Simulation summary

With HSE06, we obtain for KTlBiF6 (space group Pmmm) a computed minimum direct energy gap of 3.22 eV and a computed Eg^SOC of 2.70 eV.